Calculated properties

Within r2SCAN with semicore states, an O atom (bonded to 2 In and 1 Ga at 1.82 to 2.18 Å) (the higher in coupling of 2 such) in a-InGaZnO4 (cooling rate 270 K/ps) (pristine, quenched model 3) (remark: such values missed their lab check; a learned potential made the glass) is found to have a ¹⁷O quadrupole coupling constant (C_Q) of 5.35 MHz.